Calculated properties

copper substituting for silicon at the Σ3 (112)[1-10] symmetric tilt grain boundary in fluorite CoSi2, solute concentration at the boundary of 1 atom/1.04 nm² by PBEsol (remark: not checked against measurements) -> lowest segregation energy, referenced to a substitutional site in bulk CoSi2 (negative values favour segregation) -1.13 eV
gaseous SiCl(NMe2)2, name: chlorobis(dimethylamido)silicon by G0W0@ωB97X-D3(BJ)//ωB97X-D3(BJ) (remark: not checked against measurements) -> electron binding energy of occupied level 7, numbered downward from the highest with degenerate levels taken together 11.9 eV, electron binding energy of occupied level 8, numbered downward from the highest with degenerate levels taken together 12.6 eV, electron binding energy of occupied level 9, numbered downward from the highest with degenerate levels taken together 12.7 eV, electron binding energy of occupied level 10, numbered downward from the highest with degenerate levels taken together 12.9 eV, electron binding energy of occupied level 11, numbered downward from the highest with degenerate levels taken together 13.3 eV, electron binding energy of occupied level 12, numbered downward from the highest with degenerate levels taken together 14.1 eV